rock-salt sodium fluoride (001) surface in Fm-3m, 9.4 Å thick film by PBE => ionization potential 6.8 eV
CoFeNi (100) surface in C2/m, 17.8 Å thick film by LDA => largest spin moment on one atom 1.689 μB
tetragonal stannous oxide, free-standing 2D crystal, thickness 1 layer by LDA => electron affinity 2.5 eV [lab value: SnO (P4/nmm): electron affinity = 3.8 eV (printed film about 4 nm thick, UPS)]
Al4C5HfZr in R3m by revPBE => density of states within about 0.4 eV of the Fermi level 0.151 states/eV per atom
Au2CuSn3 in P-3m1, Sb substituting for Sn (site 1 of 3), 16.7% Sb by optB88-vdW => density of states within about 0.4 eV of the Fermi level 0.395 states/eV per atom
Ge3N8SiSn2 in Pm by PBEsol => static permittivity 12
GeSSeSn in P21/m by PET-OMat-S (machine-learned potential) (remark: doubtful: it includes the strain energy of another functional's geometry) => energy of formation -0.3 eV per atom
AlNO4 in P21, (100) surface, 11.6 Å film by PBEsol => calculated smallest direct gap 1.900 eV
NiPO3 in C2/m, sheet, 1 layer by rev-vdW-DF2 (remark: not the ground state) => net moment 0.4 μB per atom
Al2AsGa2P3 in Pm by PBEsol => calculated band gap 1.2 eV
MnP-type PdGe in Pnma, (010) surface, 3.5 Å film by r²SCAN => density of states within about 0.4 eV of the Fermi level 0.540 states/eV per atom
ordered CoGa0.5Al0.5 (110) surface in P4/mmm, 6.0 Å thick film by PBEsol => surface energy 2.1 J/m²
ordered Ga0.8Al0.2P (100) surface in Imm2, 3.9 Å thick film by revPBE (remark: doubtful: it includes the strain energy of another functional's geometry) => surface energy 0.5 J/m²
trigonal Te in P3121, neutral O interstitial, 27-atom cell by LDA => calculated gap between filled and empty levels 0.031 eV
PtRh (11-20) surface in R-3m, 8.2 Å thick film by RPBE => work function 4.9 eV
BiSb7Te12 in R3m by LDA => energy of formation -0.1 eV per atom